Computed values

At the HSE06 hybrid DFT level, Lu₄CaNaRbO₈ (space group Cmc2₁, No. 36) shows a calculated direct gap Eg^dir of 4.68 eV.